DFT results

Within r2SCAN+rVV10, Sc7Ga2Te2 [Imm2] is found to have a bulk modulus B of 74 GPa.
Within r2SCAN, CaLaCrMoO₆ [Pc, no. 7] is found to have a bulk modulus B of 186 GPa.